CH3CH(CH3)CH3 adsorbed on Al/Co-terminated CoAl(110) was studied in optB88-vdW//rev-vdW-DF2 (remark: the same calculation in rev-vdW-DF2 missed its lab check on binding energies), where its harmonic ΔG_ads at 200 °C, 10 Pa equals 0.57 eV, its harmonic ΔG_ads at 300 °C, 10 Pa equals 0.79 eV and its harmonic ΔG_ads at 400 °C, 10 Pa equals 1.02 eV.
The reaction Ru(EtCp)2 → Ru(EtCp)* + EtCp* (Ru(EtCp)2 = bis(ethylcyclopentadienyl)ruthenium) at a full inhibitor layer of butanethiol (bound by BuSH → C4H9S* + ½ H2; 6.1 per nm²) on clean Co(0001) (A = 1.47 nm² per cell) was studied in r²SCAN+rVV10 (remark: not checked against measurements; a surface atom is drawn up, over an unknown barrier; the top may be a constrained point on the way into the layer), where its apparent activation energy relative to the separated reactants equals 4.47 eV and its change in transition-state energy on inhibition, inhibited minus uninhibited, most favourable site on each surface equals 5.09 eV.
interstitial H near the a-SiO2/a-InGaZnO4 interface in structure model 2 (1.5 Å into the amorphous SiO2 from interface 1, bonded to 1 O at charge +1, bonded to 1 O at charge -1, Fermi level at the VBM of amorphous InGaZnO4, against H2 molecules) was studied in hybrid DFT (HSE06) (remark: one site in one model; the H stays a proton, with its electrons on the stack's own atoms; not checked against measurements), where its E_form(q = 0) equals 0.92 eV.
Within LAK on r²SCAN geometries, an O atom (bonded to 2 In and 1 Ga; 3.42 Å from the defect) at an O vacancy (charge +2; the missing O was bonded to 2 In and 1 Ga; nearest metals In at 2.2 Å, In at 2.2 Å, Ga at 2.3 Å, Ga at 3.5 Å and Ga at 3.5 Å) in amorphous indium-gallium oxide (1:1 In:Ga) (remark: such values missed their lab check; a learned potential made the glass) is found to have a ¹⁷O quadrupolar coupling constant C_Q of 5.24 MHz.
Within rev-vdW-DF2, Rh(111) with adsorbed CCHCHCHCC (remark: this method missed its lab check) is found to have a formation energy relative to CH4(g) and H2(g) of 6.35 eV.
Within optB88-vdW//rev-vdW-DF2, SiF3N(CH3)2* on Si-terminated NiSi2(111) (remark: the same calculation in rev-vdW-DF2 missed its lab check) is found to have an energy of adsorption (negative = exothermic) of -0.61 eV and a formation energy relative to CH4(g), NH3(g), SiH4(g), HF(g) and H2(g) of -3.39 eV.
Within ωB97M-V//ωB97X-D3(BJ), gaseous SiH3SiH (name: silylsilylene) is found to have a Si 3p character of the added electron's orbital in the geometry-optimised anion of 92 %, a H 1s character of the added electron's orbital in the geometry-optimised anion of 6 % and an RMS radius of the excess-electron orbital in the relaxed anion of 2.0 Å.
C on Si's site next to interstitial H in 4H-SiC (P63mc) (4H polytype, charge +1, Cs symmetry) was studied in DFT (r2SCAN), where its smallest bond length r(H–C) at the defect centre (96-site cell, one-point Brillouin-zone sampling) equals 1.091 Å, its mean separation of the defect's carbon atom from 3 neighbouring carbon atoms in a cell of 96 lattice sites sampled at one k-point equals 1.539 Å and its total spin magnetic moment equals 0 μ_B.
a free-standing (100) film of 6 cation layers cut from body-centred tetragonal (P42/mnm) GaN (indexed using lattice parameters 5.5, 5.5 and 3.2 Å, 2×1 simulation cell, 2 H2O per 35 Å² added to each of the two surfaces) was studied in one-shot HSE06 on r²SCAN+rVV10 orbitals and geometries (remark: the same calculation in r2SCAN+rVV10 missed its lab check), where its surface energy (mean of both faces, relative to the crystal and free H2O at 0 K) equals -0.45 J m-2 and its mean H2O uptake energy per molecule, relative to the adsorbate-free film (negative if downhill) equals -1.792 eV.
Within DFT (r2SCAN), an O atom (bonded to 1 Ga and 3 Zn; 3.49 Å from the defect) at interstitial H (charge +1; as a hydroxyl; nearest metals Ga at 2.4 Å, Ga at 2.5 Å, Ga at 2.5 Å, Zn at 2.6 Å and Zn at 2.7 Å) in amorphous gallium-zinc oxide (1:1 Ga:Zn) (remark: not checked against measurements; a learned potential made the glass; without the cell's charged background, about 0.2 eV higher per unit of positive charge; with the core hole its sign may differ) is found to have an initial-state oxygen 1s core-electron binding energy minus its mean value in the film without defects of 0.71 eV and an initial-state O 1s core-level binding energy shift relative to the same atom in the defect-free structure of 0.19 eV.
electron-impact ion-pair formation from gas-phase SnBr3I giving SnBr2I⁺ and Br⁻ was studied in PBE0-D3(BJ)//ωB97X-D3(BJ) (remark: not checked against measurements), where its 0 K thermochemical threshold energy equals 7.68 eV.
Fe on Cu's site in Cu2O (Pn-3m) was studied in r²SCAN with HSE06 band edges (remark: such peaks were too low in GaN; this method missed its lab check on levels), where its peak photon energy emitted if hole capture by the 0 charge state is radiative equals 1.00 eV.